monoclinic Cs2VOF4·H2O (C2/c); r2SCAN+U; energy separation between the spin-up and spin-down valence band maxima: 2.51 eV; onset of opposite-spin states above the bottom of the conduction band: 0.76 eV
trigonal CrO6VW (P-31c); r2SCAN+U; energy separation between the spin-up and spin-down valence band maxima: 1.72 eV; onset of opposite-spin states above the bottom of the conduction band: 0.70 eV
rhombohedral BiCe3Rb4Te8 (R-3m); r2SCAN+rVV10; energy separation between the spin-up and spin-down valence band maxima: 0.86 eV; onset of opposite-spin states above the bottom of the conduction band: 0.25 eV
tetragonal FeMg30NiO32 (P4/mmm); r2SCAN+U; energy separation between the spin-up and spin-down valence band maxima: 0.93 eV; onset of opposite-spin states above the bottom of the conduction band: 0.58 eV
rhombohedral BaCr2NiO8 (R-3); r2SCAN+U; energy separation between the spin-up and spin-down valence band maxima: 0.39 eV; onset of opposite-spin states above the bottom of the conduction band: 0.03 eV
monoclinic Br8HgNpTl2 (P2/m); r2SCAN+U; energy separation between the spin-up and spin-down valence band maxima: 0.01 eV; onset of opposite-spin states above the bottom of the conduction band: 0.84 eV
orthorhombic CaO9P3 (C222_1); r²SCAN; energy separation between the spin-up and spin-down valence band maxima: 0.05 eV; onset of opposite-spin states above the bottom of the conduction band: 6.33 eV
triclinic Cu3MnO14V4 (P1); r2SCAN+U; energy separation between the spin-up and spin-down valence band maxima: 1.11 eV; onset of opposite-spin states above the bottom of the conduction band: 1.15 eV
monoclinic C18H12N2NiS2 (P2_1/c); r2SCAN+rVV10; energy separation between the spin-up and spin-down valence band maxima: 0.56 eV; onset of opposite-spin states above the bottom of the conduction band: 0.28 eV
triclinic Co2LiO6Te (P1); r2SCAN+U; energy separation between the spin-up and spin-down valence band maxima: 0.09 eV; onset of opposite-spin states above the bottom of the conduction band: 1.43 eV
trigonal Al2Cr4Se9 (P-3c1); r²SCAN; energy separation between the spin-up and spin-down valence band maxima: 0.13 eV; onset of opposite-spin states above the bottom of the conduction band: 0.78 eV
triclinic LaMnO6SnSr (P1); r2SCAN+U; energy separation between the spin-up and spin-down valence band maxima: 1.45 eV; onset of opposite-spin states above the bottom of the conduction band: 1.59 eV
Cr3Sb(PO4)6 (P1); r2SCAN+U; energy separation between the spin-up and spin-down valence band maxima: 0.48 eV; onset of opposite-spin states above the bottom of the conduction band: 2.06 eV
hexagonal AlCe3MgS7 (P6_3); r²SCAN; energy separation between the spin-up and spin-down valence band maxima: 1.28 eV; onset of opposite-spin states above the bottom of the conduction band: 0.56 eV
triclinic Li3NpSe6V2 (P-1); r²SCAN; energy separation between the spin-up and spin-down valence band maxima: 0.75 eV; onset of opposite-spin states above the bottom of the conduction band: 0.99 eV
orthorhombic CF2GdKO3 (Fddd); r²SCAN; energy separation between the spin-up and spin-down valence band maxima: 0.04 eV; onset of opposite-spin states above the bottom of the conduction band: 0.99 eV
tetragonal AmF8Na3 (I4/mmm); r²SCAN; energy separation between the spin-up and spin-down valence band maxima: 0.68 eV; onset of opposite-spin states above the bottom of the conduction band: 1.43 eV
orthorhombic rubidium cobalt fluoride (Cmcm); r2SCAN+U; energy separation between the spin-up and spin-down valence band maxima: 0.11 eV; onset of opposite-spin states above the bottom of the conduction band: 0.02 eV
tetragonal FeGe2O4 (P4_122); r2SCAN+U; energy separation between the spin-up and spin-down valence band maxima: 0.11 eV; onset of opposite-spin states above the bottom of the conduction band: 0.22 eV
MnTiO4 (I-4m2); r2SCAN+U; energy separation between the spin-up and spin-down valence band maxima: 0.12 eV; onset of opposite-spin states above the bottom of the conduction band: 1.74 eV
monoclinic F15Se16Y16 (Pm); r²SCAN; energy separation between the spin-up and spin-down valence band maxima: 2.12 eV; onset of opposite-spin states above the bottom of the conduction band: 0.03 eV
CsAmCl3 (P4/mbm); r2SCAN+rVV10; energy separation between the spin-up and spin-down valence band maxima: 4.74 eV; onset of opposite-spin states above the bottom of the conduction band: 0.28 eV
NaTl2NpCl6 (C2/m); r2SCAN+U; energy separation between the spin-up and spin-down valence band maxima: 1.93 eV; onset of opposite-spin states above the bottom of the conduction band: 0.03 eV
triclinic AuCl6TlV (P1); r2SCAN+U+rVV10; energy separation between the spin-up and spin-down valence band maxima: 0.19 eV; onset of opposite-spin states above the bottom of the conduction band: 1.01 eV
Na2InPuI6 (R3); r2SCAN+U; energy separation between the spin-up and spin-down valence band maxima: 0.09 eV; onset of opposite-spin states above the bottom of the conduction band: 1.75 eV
monoclinic LaNa3Np2Se6 (C2/m); r2SCAN+rVV10; energy separation between the spin-up and spin-down valence band maxima: 1.66 eV; onset of opposite-spin states above the bottom of the conduction band: 0.38 eV
monoclinic lithium manganese oxide (C2/m); r2SCAN+U; energy separation between the spin-up and spin-down valence band maxima: 0.09 eV; onset of opposite-spin states above the bottom of the conduction band: 0.18 eV
orthorhombic LiO3Pu (Pnma); r2SCAN+U; energy separation between the spin-up and spin-down valence band maxima: 1.19 eV; onset of opposite-spin states above the bottom of the conduction band: 1.01 eV
LiNpMo2O8 (C2); r2SCAN+U; energy separation between the spin-up and spin-down valence band maxima: 2.73 eV; onset of opposite-spin states above the bottom of the conduction band: 0.24 eV
triclinic O32VZr15 (P1); r2SCAN+U; energy separation between the spin-up and spin-down valence band maxima: 0.91 eV; onset of opposite-spin states above the bottom of the conduction band: 0.72 eV
rhombohedral Li3PaS8Y3 (R-3m); r²SCAN; energy separation between the spin-up and spin-down valence band maxima: 2.25 eV; onset of opposite-spin states above the bottom of the conduction band: 0.09 eV
C4H4N2O10V4Zn (Cmcm); r2SCAN+rVV10; energy separation between the spin-up and spin-down valence band maxima: 2.01 eV; onset of opposite-spin states above the bottom of the conduction band: 0.20 eV